Calculated properties

DFT (PBE) predicts that LaCr$_4$Al$_8$ (space group I4/mmm) has a lattice constant a of 9.073 Å and a lattice constant c of 5.064 Å.